Computed values

[DD-PBE0 on HSE06 geometries] wurtzite GaN, Fe_Ga–Sc_Ga, charge +1, spin 2, about C1 symmetry, nucleus: Ga with 4 N at 1.93 to 2.00 Å, 3.18 Å from the atom with the most spin: e²qQ/h for ⁶⁹Ga = 19.6 MHz, net unpaired spin inside the atomic Voronoi polyhedron = 0.012 electrons